Calculated properties

Calculations on an In atom (neighbours O at 2.11, 2.16, 2.19 and 2.24 Å; H at 1.78 Å; nearest metal In at 3.17 Å; 1.78 Å from the defect) at an O vacancy holding two H (charge +2; as one H on metal and a hydroxyl; the missing O was bonded to 3 In; nearest metals In at 2.0 Å, In at 2.3 Å, In at 2.7 Å, Zn at 2.8 Å and In at 3.5 Å) in amorphous In-Zn oxide (In:Zn = 5:1) with LAK ΔSCF on r2SCAN geometries (remark: not checked against measurements; a learned potential made the glass; without the cell's charged background, about 0.2 eV higher per unit of positive charge) yield a core-level In 3d binding-energy shift (relative to its element's mean in the defect-free film) of 0.33 eV. Calculations on an In atom (neighbours O at 2.03, 2.08, 2.09 and 2.10 Å; nearest metal In at 3.13 Å; 2.41 Å from the defect) at an O vacancy (charge +2; the missing O was bonded to 4 In; nearest metals In at 2.2 Å, In at 2.4 Å, In at 2.5 Å, In at 2.7 Å and In at 3.6 Å) in amorphous multicomponent oxide with In, Ga and Zn cations in a mole ratio of 4:1:1 with LAK ΔSCF on r2SCAN geometries (remark: not checked against measurements; a learned potential made the glass; without the cell's charged background, about 0.2 eV higher per unit of positive charge) yield a core-level In 3d binding-energy shift (relative to its element's mean in the defect-free film) of 0.76 eV.